Simulation summary

[ωB97M-V//ωB97X-D3(BJ)] gas-phase dissociation Ge(OEt)4⁻ → Ge(OEt)3 + OEt⁻ (remark: not checked against measurements; the ion is at best metastable): energy change on dissociation at 0 K = 2.30 eV
[r²SCAN on r²SCAN+rVV10 geometries] x = 1.5 composition of a-SiOₓ modeled by Si₄₄O₆₆, reaction Si-O + HF → Si-F + H-O of one molecule with one Si-O bond, at one 1.65 Å bond picked for a low product, with the attacked Si bonded to 2 O and 2 Si, and the leaving O to 2 Si at an angle of 153° to the bond (remark: not checked against measurements; the glass is a bond-switching model): pre-reactive complex energy relative to the separated reactants (free molecule and empty glass) = -0.29 eV
[r²SCAN with half a core hole] amorphous 4:2:3 indium-gallium-zinc oxide, O atom (neighbours Ga at 1.86 Å (which has 4 O), Ga at 1.90 Å (4 O), In at 2.18 Å (5 O); 2.46 Å from the defect) at an O vacancy (charge 0; the missing O was bonded to 3 In; nearest metals In at 1.6 Å, In at 2.0 Å, In at 2.2 Å, Ga at 3.0 Å and Zn at 3.2 Å), 1 eV line broadening, absolute energy scale set by the measured peak of ZnO (remark: not checked against measurements; a learned potential made the glass): O K-edge XANES peak height (absolute cross section, peak 1 of 3) = 0.99 Mb, maximum cross-section σ_max of O K-edge absorption peak 2 of 3 = 1.25 Mb, σ_peak (O K-edge XAS, peak 3 of 3) = 0.43 Mb
[transition-state theory on optB88-vdW//r²SCAN+rVV10] bare Mo(110) surface, MoCl5 adsorbed on a full inhibitor layer of pentanenitrile (bound by BuCN → C5H8N* + ½ H2; 2.6 per nm²), A = 1.54 nm², P = 10 Pa (remark: not checked against measurements; with estimated vibrations): lg θeq for molecular adsorption at 400 °C, with no reactions considered = -0.9
[TASK] an N dangling bond (backed by two Si) near the interface of Si3N4 on the polar faces of GaN, 3.4 Å into the amorphous Si3N4 from interface 2, the N face, (000-1), of GaN against Si3N4 (remark: one site in one model; the same calculation in HSE06 missed its lab check): trap energy ET − EV for the 0/-1 transition, with respect to the GaN valence band = 1.36 eV
[r²SCAN+rVV10] monoclinic P21/c ZrO₂ with 12.5% cation-site Y doping and 3.12% of O sites vacant for charge compensation, polar-phase (111) in-plane lattice, ε∥ = +2%, this phase in its lowest-energy epitaxial orientation, single quasirandom Zr₂₈Y₄O₆₂ supercell (remark: not checked against measurements): calculated bandgap energy (counting any defect levels) = 3.98 eV
[HSE06 at r²SCAN's lattice] α-quartz silicon(IV) oxide (space group P3₂21), defect pair of a boron substitutional on silicon and a fluorine substitutional on oxygen, charge 0, C1 symmetry, local vibrational mode: the highest of 5, mainly a stretch of O-B (remark: its lab check passed, but had no case like this): wave number within the harmonic approximation = 1377 cm⁻¹
[r2SCAN] θ-TaN (space group P-6m2), H migration by the interstitial mechanism, path: the lowest for long-range travel along one line (remark: a doubtful electronic state; not checked against measurements): ΔP_min, lowest principal value of the transition-state elastic dipole tensor less the orientational average of the ground-state one (P > 0 for expansion) = -6.1 eV, intermediate principal value of the saddle-point elastic dipole tensor relative to the orientation-averaged ground state (positive = expansive) = -0.6 eV, maximum eigenvalue of the elastic dipole difference P_saddle − ⟨Pgs⟩, with ⟨ ⟩ the average over orientations (positive = expansive) = 7.0 eV
[scalar-relativistic CCSD(T)] isolated neutral Ne–Sb atom pair, lowest electronic state obtained, classical binary collision, repulsive part of the potential only, energy in the centre-of-mass frame (remark: not checked against measurements): σMT(E = 100 eV) = 3.46 Å², σMT(E = 300 eV) = 2.10 Å², σMT(E = 1000 eV) = 1.02 Å², σMT(E = 3000 eV) = 0.478 Å²
[scalar-relativistic MP2] isolated neutral Se–Kr atom pair, lowest state found, referenced to the free atoms (remark: not checked against measurements): energy relative to the separated atoms at R = 0.6 Å = 1100.9 eV, energy relative to the separated atoms at R = 0.7 Å = 616.7 eV, energy relative to the separated atoms at R = 0.8 Å = 370.9 eV, energy relative to the separated atoms at R = 0.9 Å = 236.8 eV, energy relative to the separated atoms at R = 1 Å = 156.7 eV, energy relative to the separated atoms at R = 1.1 Å = 105.1 eV
[rev-vdW-DF2] one Hf atom on suspended single-layer 1H-TaS₂ with two vertically aligned S vacancies, one per face (remark: the same calculation in r2SCAN+rVV10 missed its lab check): binding energy at the global-minimum site with respect to the free atom, positive if bound = 7.05 eV, transition-state energy relative to the isolated atom, for passage through the sheet = -4.82 eV, adsorption energy at the most stable site relative to bulk Hf, negative if more stable than the bulk = -0.57 eV, energy of the penetration transition state referenced to bulk Hf = 1.66 eV, lowest-energy-site energy with respect to an adatom on the pristine monolayer = 0.10 eV, energy relative to an adatom on the pristine sheet at the transition state for passing through = 2.33 eV
[rev-vdW-DF2] elementary step CH₂C* → CHC* + H* on Si-terminated MoSi₂(101̄1) (hexagonal phase) (remark: this method missed its lab check): activation energy from the adsorbed reactant = 1.41 eV
[r2SCAN] amorphous 10:1:1 indium-gallium-zinc oxide, O atom (bonded to 4 In; 3.01 Å from the defect) at interstitial H (charge -1; as H on metal; nearest metals In at 1.9 Å, In at 2.2 Å, In at 2.6 Å, In at 3.2 Å and In at 3.3 Å) (remark: such values missed their lab check; a learned potential made the glass; usually not the lowest form at this charge; the sign means little, as η is near 1): ¹⁷O C_Q = 2.33 MHz, asymmetry parameter of the nuclear quadrupole interaction = 0.91
[r²SCAN+rVV10] adsorbate-free GaAs(001) with the c(4×4)α structure, reaction SiH4(g) → SiH3* + H* (dissociative adsorption; SiH3 goes to the As atom and H to the Ga atom) at the two atoms of one dimer (bare Ga and bare As), mid-block dimer, 1.28 nm² periodic cell (remark: not checked against measurements): precursor-state adsorption energy before reaction (negative = bound) = -0.34 eV, product energy referenced to the separated reactants = -0.53 eV
[r²SCAN with HSE06 band edges] zinc-blende AlAs (space group F-43m), Pd on Al's site (remark: less sure for a partly filled d or f shell): transition level ε(0/+1) measured from the VBM = 0.62 eV, transition level ε(0/+1) measured down from the CBM = 1.47 eV, transition level ε(−1/0) measured from the VBM = 0.94 eV, transition level ε(−1/0) measured down from the CBM = 1.15 eV
[PBEsol] Lu-doped wurtzite Al₀.₆₇Sc₀.₃₃N with Lu on 12.5% of cation sites, cell and ions relaxed to zero stress, single Al₂₆Sc₁₆Lu₆N₄₈ SQS cell (remark: the same calculation in r2SCAN+rVV10 missed its lab check): kt² = 32.6 %
[B2GP-PLYP-D3(BJ)//ωB97X-D3(BJ)] gas-phase dissociative ionization e⁻ + EtC≡CEt → CH3CH2CC⁺ (rearranged) + C2H5 + 2 e⁻, parent molecule: 3-hexyne (remark: this method's mean absolute error is over its lab check's limit): Eth (thermochemical, 0 K) = 13.13 eV
[r²SCAN+rVV10] a-Ta₂O₅ slab with 4.7 surface OH per nm², reaction C5H13O3Si* + H2O → C5H14O3Si + OH* at a full inhibitor layer of trimethoxy(propyl)silane (bound by Si(nPr)(OMe)3 + H* → SiC5H13O2* + CH4O; 1.6 per nm²), surface cell area 1.27 nm² (remark: one patch of a glass that a learned potential made; the slab has a lower form): O–Ta bond length of the newly formed bond in the product = 1.93 Å
[LDA on r²SCAN+rVV10 geometries] (314̄0)-plane 180° domain wall of wz-BN, stepped IDB* (a kink each 3½ cells), propagating through movement of those kinks, under -4% c-plane biaxial strain (remark: not checked against measurements; the path didn't fully converge): activation energy per unit area for moving the entire domain wall one step = 538.6 mJ/m²
[HSE06 ΔSCF on r²SCAN geometries] amorphous InGaZnO4, Zn atom (neighbours O at 1.95, 1.95, 1.98 and 2.02 Å; nearest metal In at 2.97 Å; 3.88 Å from the defect) at interstitial H (charge +1; as a hydroxyl; nearest metals Zn at 2.3 Å, Zn at 2.6 Å, Zn at 2.6 Å, Zn at 2.7 Å and Ga at 2.8 Å) (remark: not checked against measurements; a learned potential made the glass; without the cell's charged background, about 0.2 eV higher per unit of positive charge): Zn 2p core-level shift (CLS) from the mean Zn binding energy in the pristine film = 0.20 eV
[scalar-relativistic Hartree-Fock] an isolated pair of neutral Li and Pb atoms, lowest electronic state found, head-on collision, by centre-of-mass energy (remark: not checked against measurements): classical turning point at 300 eV = 0.568 Å, classical turning point at 1000 eV = 0.3673 Å, classical turning point at 3000 eV = 0.2284 Å
[r²SCAN-D4/SMD//B3LYP-D4 with no outer waters and a literature proton hydration energy] H⁺ release from aqueous [CuF(H₂O)₅]⁺ with elimination of H₂O to form dissolved [CuF(OH)(H₂O)₃] (remark: the same calculation in ωB97M-V/SMD missed its lab check; the method's mean absolute error on like measurements is 4.0 log units): acid dissociation constant (pKa) at 25 °C = 6.4
[r²SCAN+rVV10//rev-vdW-DF2] the reaction CH2C(O)CHCCHCH* + O* → CH2C(O)CHCCHC* + OH* on Rh(111) (remark: the same calculation in rev-vdW-DF2 missed its lab check; the slab's lower magnetic state isn't used): ETS − EIS, with the reactants adsorbed separately as the initial state = 1.62 eV
[HSE06 on r²SCAN geometries] amorphous 1:2:1 indium-gallium-zinc oxide, O atom (bonded to 3 Ga; 3.35 Å from the defect) at interstitial H (charge -1; as a hydroxyl; nearest metals Zn at 2.3 Å, Ga at 2.4 Å, Zn at 2.9 Å, In at 2.9 Å and Ga at 3.0 Å) (remark: such values missed their lab check; a learned potential made the glass; metals trap two of the electrons, and in HSE06 such forms are almost never as stable as charge +1; includes a lasting rearrangement of the glass): ¹⁷O C_Q = 5.40 MHz
[RPBE] C54 titanium disilicide, oxygen interstitial, at the energy minimum of the migration path (remark: a rival form or path lies close; not checked against measurements): V_rel = 9.4 Å^3
[rev-vdW-DF2] Al(CH₃)I on the Al-terminated (110) surface of Al₃Ta: shortest Al–Ta bond length between adsorbate and surface = 2.70 Å, nearest-neighbor distance from adsorbate Al to surface Al = 2.85 Å, shortest I–Al bond length between adsorbate and surface = 2.83 Å, r(Al–C) within the adsorbate = 1.98 Å, r(C–H) within the adsorbate = 1.10 Å, r(Al–I) within the adsorbate = 2.76 Å
[r²SCAN+rVV10] β-Si₃N₄(0001) with mixed OH/NH termination (6.0 and 6.0 groups per nm², respectively), MoO2Cl2 adsorbed on a full inhibitor layer of (dimethylamino)trimethylsilane (bound by SiMe3(NMe2) + H* → SiC3H9* + C2H7N; 2.0 per nm²), less one molecule per cell,, surface cell area 1.50 nm² (remark: the slab has a lower form): d_min(O_molecule–H_surface) = 1.80 Å, d_min(Mo_molecule–O_surface) = 2.18 Å, precursor Mo height above the top non-hydrogen atom of the undisturbed layer = -0.3 Å, Q_Bader(adsorbate) = -0.10 e
[r²SCAN with semicore states] amorphous 1:3:6 indium-gallium-zinc oxide, O atom (bonded to 1 Ga and 3 Zn at 1.89 to 2.20 Å), defect-free quenched configuration #1 (remark: such values missed their lab check; a learned potential made the glass): ¹⁷O C_Q = 2.87 MHz
[a mean-field microkinetic model on optB88-vdW//rev-vdW-DF2 (worse than guessing on published processes)] thermal ALD process for NbSi₂ with NbI₅ as the first precursor and Si₂H₆ as the second reactant on Si-terminated NbSi₂(101̄2), doses: 10 Pa for 2 s then 100 Pa for 10 s, with 5 s purges (remark: this model missed its lab check; some by-products' volatility is assumed; saturation is unsure, as dense layers rebuild the surface; etching; that may be false, as this functional puts deposition too far uphill; the amount may depend on the film's assumed reach; the outcome rests on a by-product's vapour pressure, which is very unsure): net GPC (Nb, 200 °C) = -5.0 atoms/nm², net GPC (Si, 200 °C) = -10 atoms/nm²
[LDA] rock salt ZnO with Ca on 8.33% of the cation sites, stress-free, one quasi-random Zn44Ca4O48 cell (remark: not checked against measurements): unit-cell parameter a = 4.254 Å
[RPBE on r²SCAN+rVV10 geometries] single Mn adatom on free-standing monolayer h-BN with an H-terminated six-atom ring vacancy (6 rim atoms, one H each) (remark: not checked against measurements): out-of-plane migration barrier through the layer from the landing site = 1.31 eV
[PBE0-D3(BJ)//ωB97X-D3(BJ)] gas-phase dissociative ionization e⁻ + InMe2(StBu) → InMe(StBu)⁺ + CH3 + 2 e⁻ (remark: not checked against measurements): Eth (thermochemical, 0 K) = 8.61 eV